DFT results

When Co6H (P-3m1, #164) is calculated with r2SCAN, the site magnetic moment (max.) is 1.97 μB, the saturation magnetisation μ_0M_s is 0.00 T, the magnitude of the spin polarization at the Fermi level is 0.00 % and the magnetic energy difference ΔE = E_other − E_FM (lowest-energy other order) is -15 meV per magnetic atom.

We ran r2SCAN+rVV10 on Ge2N3H (Cmc21, #36) and found that its net magnetic moment μ is 0.00 μB per atom.

We ran r2SCAN+U on FeSbO4 (Cmmm, #65) and found that its elastic shear modulus is 103 GPa and its tensile modulus is 265 GPa.

When Na3Ba7Ir2 (Cmmm) is calculated with r2SCAN, the V/N is 48.9 Å3/atom.

We ran the study of adsorption in the RPA (on RPBE's orbitals and structures) on the (001) surface plane of Pd2PbBi (Cm, #8) and found that its energy of on-top CO relative to the most favourable alternative site in the random-phase approximation is -0.20 eV and its ΔE_RPA (top − best non-top site) for H adsorption is 0.19 eV.

When LiMgPdSb (F-43m, #216) is calculated with r2SCAN+rVV10, the ρ_calc is 6.16 g/cm^3, the cohesive energy E_c is 3.16 eV/atom and the N(E_F) is 0.081 per eV per atom.

When Co2Pd3 (R-3m) is calculated with r2SCAN, the site magnetic moment (max.) is 2.21 μB, the saturation magnetisation μ_0M_s is 0.86 T, the magnitude of the spin polarization at the Fermi level is 77 % and the magnetic energy difference ΔE = E_other − E_FM (lowest-energy other order) is 10 meV per magnetic atom.

We ran r2SCAN+rVV10 on the (111) surface plane of OsAl3 (P42/mnm, #136) and found that its surface energy σ is 1.93 J/m^2.

When Y7HgZr8N16 (P-1) is calculated with PBEsol, the net magnetic moment μ is 0.00 μB per atom.

When MgGa2GeN4 (I-42m, #121) is calculated with HSE06, the calculated minimum direct energy gap is 3.43 eV.

We ran r2SCAN on Fe3Ni4Ga (I4/mmm, #139) and found that its crystal elongation from the Wulff construction is 1, its flatness of the equilibrium crystal shape is 1.04, its mean surface energy of the equilibrium morphology is 2.08 J/m^2, its energy of formation for a particle 5 nanometres in size is 0.031 eV/atom and its sphericity (Wulff construction) is 0.93.

When Sc4BiS2 (Cmcm) is calculated with r2SCAN+rVV10, the crystal elongation from the Wulff construction is 1.23, the flatness of the equilibrium crystal shape is 1.012, the Wulff area ratio A_{hkl}/A_total for the dominant form is 52 %, the mean surface energy of the equilibrium morphology is 1.05 J/m^2, the energy of formation for a particle 5 nanometres in size is -1.338 eV/atom and the sphericity (Wulff construction) is 0.90.

We ran r2SCAN on the (001) surface plane of In10Sn6S21 (P1, #1) and found that its surface energy σ is 0.27 J/m^2.

We ran the study of a defect (r2SCAN, against HSE06's band edges) on Lu on Si's site in BeZnSi2As4 (I-4) and found that its defect formation energy at mid-gap under the most favorable growth conditions is 1.92 eV and its defect formation energy at mid-gap on the lowest-energy site under the most favorable growth conditions is 1.92 eV.

We ran r2SCAN on SrRh2Al3 (P6/mmm, #191) and found that its elastic shear modulus is 49 GPa and its tensile modulus is 129 GPa.

We ran r2SCAN on a dilute Au solute in FeIr2 (Immm, #71) and found that its gold heat of solution is 0.83 eV, its heat of solution of gold at its solubility limit is 0.83 eV and its change in supercell volume due to one Au atom is 3.6 Å³.

We ran r2SCAN+rVV10 on Sb8S3 (R-3m, #166) and found that its surface energy of the most stable facet and termination is 0.25 J/m^2 and its Φ (lowest-energy face, lowest-energy termination) is 4.24 eV.

When Zn2Sn2AsP3 (C2, #5) is calculated with r2SCAN, the ρ_calc is 4.79 g/cm^3, the energy above the lowest-energy combination of other phases is 2 meV atom⁻¹ and the cohesive energy E_c is 3.07 eV/atom.

When the (112) surface of D022 VAl3 (I4/mmm) is calculated with r2SCAN, the E_vac − E_F is 4.35 eV.

We ran the study of a defect (r2SCAN, along one configuration coordinate) on a bismuth substitutional on niobium in Li8TaNb7O24 (R3, #146) and found that its full width at half-maximum (FWHM) of the defect-related PL band at room temperature is 0.60 eV and its total Huang-Rhys (HR) factor of the defect centre is 9.5.

When HfMoO4 (C2/m, #12) is calculated with r2SCAN+U, the net magnetic moment μ is 0.00 μB per atom.

We ran r2SCAN on SrMg2P2 (P-3m1) and found that its V/N is 23.2 Å3/atom.

When Ta3Cu2N (P4132, #213) is calculated with r2SCAN, the V/N is 13.5 Å3/atom.

We ran r2SCAN, with faces that a learned potential relaxed and DFT didn't on NaBa4Sb3O12 (Im-3m, #229) and found that its energy of formation of a 5 nm nanocrystal based on surface slabs optimised with an ML potential instead of DFT is -2.217 eV/atom.

When the (100) surface of Hf2TaN4 (Fd-3m) is calculated with r2SCAN, the E_vac − E_F is 3.17 eV.

When Y3GaN2 (P63/mmc, #194) is calculated with HSE06, the ρ_calc is 5.61 g/cm^3 and the energy above the lowest-energy combination of other phases is 104 meV atom⁻¹.

We ran r2SCAN on MnCo3 (Pmmn, #59) and found that its V/N is 11.6 Å3/atom.

When alpha-Ge3N4 is calculated with HSE06, the net magnetic moment μ is 0.00 μB per atom.

When the (111) surface plane of Hf3SnO8 (P2, #3) is calculated with r2SCAN, the surface energy σ is 1.46 J/m^2.

We ran r2SCAN+rVV10 on the (331) surface plane of ErCu4Ag (F-43m, #216) and found that its surface energy σ is 1.94 J/m^2.

When the (0001) surface plane of LiVO3 (R-3, #148) is calculated with r2SCAN, the VBM depth below vacuum is 6.57 eV.

When the (110) surface plane of eta-carbide W3Mn3C is calculated with r2SCAN, the surface energy σ is 2.80 J/m^2.